formula	system	functional	remark	average BEC of Be along a [e]	mean Born effective charge Z*bb of Be [e]	mean Z*cc(Be) [e]	average BEC of Mg along a [e]	mean Born effective charge Z*bb of Mg [e]	mean Z*cc(Mg) [e]
Be-substituted rocksalt MgO (2 Be_Mg per 16-f.u. cell)	single SQS, (001) film under +2% biaxial strain, space group P1, pseudocubic axes a ≤ b	PBEsol on r2SCAN+rVV10 geometries	not checked against measurements	1.88	1.91	1.92	1.98	1.98	1.96
Be-substituted rocksalt MgO (4 Be_Mg per 16-f.u. cell)	single SQS, (001) film under -1% biaxial strain, space group P1, pseudocubic axes a ≤ b	PBEsol on r2SCAN+rVV10 geometries	not checked against measurements	1.88	1.89	1.82	1.96	1.97	1.99